Simulation summary

At the LAK on r2SCAN geometries level, an O atom (bonded to 1 In and 3 Zn; 3.05 Å from the defect) at an O vacancy holding one H (charge -1; as H on metal; the missing O was bonded to 1 In and 3 Zn; nearest metals Zn at 2.0 Å, Zn at 2.2 Å, In at 2.2 Å, Zn at 2.4 Å and Zn at 3.2 Å) in amorphous multicomponent oxide with In, Ga and Zn cations in a mole ratio of 2:1:3 (remark: such values missed their lab check; a learned potential made the glass; it may ionize in a larger cell; metals trap two of the electrons, and in HSE06 such forms are almost never as stable as charge +1) shows an electric quadrupole coupling constant C_Q of the O-17 nucleus of 2.27 MHz. According to DFT-r2SCAN, an O atom (of a hydroxyl; neighbours Zn at 2.07 Å (which has 4 O), Zn at 2.10 Å (4 O), In at 2.20 Å (5 O); H at 0.982 Å; 0.98 Å from the defect) at interstitial H (charge -1; as a hydroxyl; nearest metals Zn at 2.3 Å, Zn at 2.3 Å, Zn at 2.6 Å, In at 2.6 Å and In at 2.6 Å) in amorphous In-Zn mixed oxide with a molar In-to-Zn ratio of 1:5 (remark: such values missed their lab check; a learned potential made the glass; metals trap two of the electrons, and in HSE06 such forms are almost never as stable as charge +1) has an electric quadrupole coupling constant C_Q of the O-17 nucleus of -5.31 MHz and a η (EFG) of 0.29. According to LAK on r2SCAN geometries, an O atom (bonded to 1 Ga and 3 Zn; 3.87 Å from the defect) at an O vacancy holding one H (charge -1; as H on metal; the missing O was bonded to 2 Ga and 2 Zn; nearest metals Ga at 1.1 Å, Ga at 1.7 Å, Zn at 2.3 Å, Zn at 2.4 Å and Zn at 3.5 Å) in amorphous Ga-Zn mixed oxide with a molar Ga-to-Zn ratio of 1:1 (remark: such values missed their lab check; a learned potential made the glass; metals trap two of the electrons) has an electric quadrupole coupling constant C_Q of the O-17 nucleus of -2.99 MHz. At the r2SCAN with semicore states level, an O atom (bonded to 4 Zn at 1.89 to 2.03 Å) in amorphous In-Zn mixed oxide with a molar In-to-Zn ratio of 1:3 (defect-free, quenched sample 5) (remark: such values missed their lab check; a learned potential made the glass) shows an electric quadrupole coupling constant C_Q of the O-17 nucleus of 2.30 MHz. According to HSE06 on r2SCAN geometries, an O atom (bonded to 2 In and 2 Ga; 3.84 Å from the defect) at an O vacancy holding two H (charge +2; as one H on metal and a hydroxyl; the missing O was bonded to 3 Ga; nearest metals Ga at 1.9 Å, Ga at 1.9 Å, Ga at 3.1 Å, Ga at 3.8 Å and Ga at 3.9 Å) in amorphous In-Ga oxide (In:Ga = 1:5) (remark: such values missed their lab check; a learned potential made the glass) has an electric quadrupole coupling constant C_Q of the O-17 nucleus of 2.79 MHz. At the DFT-r2SCAN level, an O atom (bonded to 1 Ga and 3 Zn; 3.19 Å from the defect) at an O vacancy holding one H (charge +1; as H on metal; the missing O was bonded to 4 Zn; nearest metals Zn at 1.7 Å, Zn at 2.0 Å, Zn at 2.2 Å, Zn at 2.7 Å and Zn at 3.2 Å) in amorphous Ga-Zn oxide (Ga:Zn = 1:2) (remark: such values missed their lab check; a learned potential made the glass) shows an electric quadrupole coupling constant C_Q of the O-17 nucleus of 3.24 MHz and a η (EFG) of 0.85. At the LAK on r2SCAN geometries level, an O atom (bonded to 3 In and 1 Zn at 2.09 to 2.21 Å) in amorphous In-Zn mixed oxide with a molar In-to-Zn ratio of 5:1 (defect-free, quenched sample 6) (remark: such values missed their lab check; a learned potential made the glass) shows an electric quadrupole coupling constant C_Q of the O-17 nucleus of -1.67 MHz. At the LAK on r2SCAN geometries level, an O atom (bonded to 1 In and 2 Ga; to 3 Ga without the defect; 1.77 Å from the defect) at an O vacancy (charge +2; the missing O was bonded to 1 In, 2 Ga and 1 Zn; nearest metals In at 2.2 Å, Ga at 2.3 Å, Ga at 2.3 Å, Zn at 2.4 Å and Ga at 3.2 Å) in amorphous multicomponent oxide with In, Ga and Zn cations in a mole ratio of 1:2:1 (remark: such values missed their lab check; a learned potential made the glass; includes a lasting rearrangement of the glass) shows an electric quadrupole coupling constant C_Q of the O-17 nucleus of 5.57 MHz. At the HSE06 on r2SCAN geometries level, an O atom (bonded to 3 In and 1 Zn; 2.74 Å from the defect) at interstitial H (charge +1; as a hydroxyl; nearest metals Zn at 2.4 Å, In at 2.5 Å, In at 2.6 Å, In at 2.7 Å and Zn at 2.8 Å) in amorphous In-Zn oxide (In:Zn = 2:1) (remark: such values missed their lab check; a learned potential made the glass) shows an electric quadrupole coupling constant C_Q of the O-17 nucleus of 3.64 MHz. At the HSE06 on r2SCAN geometries level, an O atom (bonded to 3 In and 1 Ga; 3.58 Å from the defect) at interstitial H (charge +1; as a hydroxyl; nearest metals Ga at 2.4 Å, Ga at 2.5 Å, Ga at 2.5 Å, Ga at 2.6 Å and In at 3.2 Å) in amorphous In-Ga oxide (In:Ga = 1:1) (remark: such values missed their lab check; a learned potential made the glass) shows an electric quadrupole coupling constant C_Q of the O-17 nucleus of 4.52 MHz. According to LAK on r2SCAN geometries, an O atom (bonded to 2 Ga and 2 Zn at 1.93 to 2.15 Å) in amorphous multicomponent oxide with In, Ga and Zn cations in a mole ratio of 1:4:1 (defect-free, quenched sample 5) (remark: such values missed their lab check; a learned potential made the glass) has an electric quadrupole coupling constant C_Q of the O-17 nucleus of -2.00 MHz. At the HSE06 on r2SCAN geometries level, an O atom (bonded to 4 In; 3.04 Å from the defect) at an O vacancy with one H 2.3 Å away (charge -1; as H on metal; the missing O was bonded to 4 In; the metals nearest to the vacant site are Ga at 1.6 Å, In at 2.2 Å, In at 2.3 Å, In at 2.6 Å and In at 3.7 Å) in amorphous In-Ga mixed oxide with a molar In-to-Ga ratio of 3:1 (remark: such values missed their lab check; a learned potential made the glass; it may ionize in a larger cell; metals trap two of the electrons, and in HSE06 such forms are almost never as stable as charge +1) shows an electric quadrupole coupling constant C_Q of the O-17 nucleus of 1.66 MHz. At the LAK on r2SCAN geometries level, an O atom (bonded to 3 In at 2.08 to 2.24 Å) in amorphous multicomponent oxide with In, Ga and Zn cations in a mole ratio of 10:1:1 (defect-free, quenched sample 5) (remark: such values missed their lab check; a learned potential made the glass) shows an electric quadrupole coupling constant C_Q of the O-17 nucleus of 5.59 MHz. According to LAK on r2SCAN geometries, an O atom (bonded to 1 Ga and 3 Zn; 2.71 Å from the defect) at an O vacancy holding one H (charge -1; as H on metal; the missing O was bonded to 1 Ga and 3 Zn; nearest metals Ga at 1.8 Å, Zn at 2.0 Å, Zn at 2.0 Å, Zn at 2.6 Å and In at 3.3 Å) in amorphous multicomponent oxide with In, Ga and Zn cations in a mole ratio of 1:3:6 (remark: such values missed their lab check; a learned potential made the glass; it may ionize in a larger cell; metals trap two of the electrons, and in HSE06 such forms are almost never as stable as charge +1) has an electric quadrupole coupling constant C_Q of the O-17 nucleus of -1.94 MHz. According to LAK on r2SCAN geometries, an O atom (of a hydroxyl; neighbours Ga at 1.86 Å (which has 5 O), Ga at 1.96 Å (6 O); H at 1.014 Å; 1.01 Å from the defect) at an O vacancy holding two H (charge +2; as one H on metal and a hydroxyl; the missing O was bonded to 1 In and 2 Ga; nearest metals Ga at 1.8 Å, Ga at 2.0 Å, In at 2.6 Å, In at 3.3 Å and In at 3.3 Å) in amorphous In-Ga oxide (In:Ga = 2:1) (remark: such values missed their lab check; a learned potential made the glass; includes a lasting rearrangement of the glass) has an electric quadrupole coupling constant C_Q of the O-17 nucleus of 5.38 MHz and a η (EFG) of 0.66. According to HSE06 on r2SCAN geometries, an O atom (neighbours Zn at 2.03 Å (which has 5 O), In at 2.08 Å (6 O), Zn at 2.08 Å (4 O), In at 2.10 Å (4 O); 3.17 Å from the defect) at an O vacancy holding one H (charge -1; as H on metal; the missing O was bonded to 1 In, 1 Ga and 1 Zn; nearest metals Ga at 1.5 Å, In at 1.9 Å, Zn at 2.4 Å, Ga at 3.4 Å and Ga at 3.6 Å) in amorphous In-Ga-Zn oxide (In:Ga:Zn = 2:1:1) (remark: such values missed their lab check; a learned potential made the glass; it may ionize in a larger cell; metals trap two of the electrons, and in HSE06 such forms are almost never as stable as charge +1; the sign means little, as η is near 1) has an electric quadrupole coupling constant C_Q of the O-17 nucleus of -2.64 MHz and a η (EFG) of 0.91. At the LAK on r2SCAN geometries level, an O atom (bonded to 3 Ga at 1.88 to 1.92 Å) in amorphous In-Ga mixed oxide with a molar In-to-Ga ratio of 1:2 (defect-free, quenched sample 5) (remark: such values missed their lab check; a learned potential made the glass) shows an electric quadrupole coupling constant C_Q of the O-17 nucleus of 6.88 MHz. At the LAK on r2SCAN geometries level, an O atom (bonded to 2 In and 2 Zn; 3.80 Å from the defect) at interstitial H (charge -1; as a hydroxyl; nearest metals Zn at 2.2 Å, Zn at 2.4 Å, Zn at 2.5 Å, In at 2.7 Å and In at 2.7 Å) in amorphous In-Zn oxide (In:Zn = 1:2) (remark: such values missed their lab check; a learned potential made the glass; metals trap two of the electrons, and in HSE06 such forms are almost never as stable as charge +1; includes a lasting rearrangement of the glass) shows an electric quadrupole coupling constant C_Q of the O-17 nucleus of 1.34 MHz. At the r2SCAN with semicore states level, an O atom (bonded to 2 In, 1 Ga and 1 Zn at 1.89 to 2.43 Å) in amorphous In-Ga-Zn oxide (In:Ga:Zn = 2:3:1) (defect-free, quenched sample 5) (remark: such values missed their lab check; a learned potential made the glass) shows an electric quadrupole coupling constant C_Q of the O-17 nucleus of -3.66 MHz. According to HSE06 on r2SCAN geometries, an O atom (bonded to 3 In; 2.50 Å from the defect) at interstitial H (charge -1; as H on metal; nearest metals In at 1.8 Å, In at 2.0 Å, In at 3.1 Å, In at 3.2 Å and In at 3.2 Å) in amorphous In2O3 (remark: such values missed their lab check; a learned potential made the glass; usually not the lowest form at this charge) has an electric quadrupole coupling constant C_Q of the O-17 nucleus of 4.25 MHz. According to DFT-r2SCAN, an O atom (bonded to 1 In and 2 Ga; 3.16 Å from the defect) at an O vacancy (charge +2; the missing O was bonded to 2 In and 2 Zn; nearest metals Zn at 2.2 Å, In at 2.2 Å, Zn at 2.6 Å, In at 2.6 Å and Ga at 3.3 Å) in amorphous multicomponent oxide with In, Ga and Zn cations in a mole ratio of 5:1:6 (remark: such values missed their lab check; a learned potential made the glass) has an electric quadrupole coupling constant C_Q of the O-17 nucleus of 5.93 MHz and a η (EFG) of 0.04. At the LAK on r2SCAN geometries level, an O atom (neighbours In at 2.08 Å (which has 5 O), Zn at 2.17 Å (4 O), In at 2.17 Å (5 O), In at 2.23 Å (6 O); 2.51 Å from the defect) at an O vacancy (charge 0; the missing O was bonded to 1 In, 1 Ga and 2 Zn; nearest metals Ga at 1.5 Å, Zn at 1.7 Å, Zn at 2.1 Å, In at 2.4 Å and Zn at 3.4 Å) in amorphous multicomponent oxide with In, Ga and Zn cations in a mole ratio of 4:2:3 (remark: such values missed their lab check; a learned potential made the glass; the sign means little, as η is near 1) shows an electric quadrupole coupling constant C_Q of the O-17 nucleus of 2.04 MHz and a η (EFG) of 0.93. According to DFT-r2SCAN, an O atom (bonded to 3 Ga; 3.41 Å from the defect) at an O vacancy (charge 0; the missing O was bonded to 2 Ga and 1 Zn; nearest metals Ga at 1.6 Å, Ga at 1.6 Å, Zn at 2.3 Å, Ga at 2.9 Å and Ga at 3.2 Å) in amorphous Ga-Zn mixed oxide with a molar Ga-to-Zn ratio of 5:1 (remark: such values missed their lab check; a learned potential made the glass) has an electric quadrupole coupling constant C_Q of the O-17 nucleus of 4.42 MHz and a η (EFG) of 0.77. According to HSE06 on r2SCAN geometries, an O atom (bonded to 3 In and 1 Ga; 2.69 Å from the defect) at an O vacancy with one H 2.1 Å away (charge -1; as H on metal; the missing O was bonded to 3 In; the metals nearest to the vacant site are In at 1.8 Å, In at 2.1 Å, In at 2.5 Å, In at 3.7 Å and In at 3.7 Å) in amorphous multicomponent oxide with In, Ga and Zn cations in a mole ratio of 3:1:2 (remark: such values missed their lab check; a learned potential made the glass; the structure isn't a minimum in HSE06; it may ionize in a larger cell; metals trap two of the electrons, and in HSE06 such forms are almost never as stable as charge +1) has an electric quadrupole coupling constant C_Q of the O-17 nucleus of 2.79 MHz.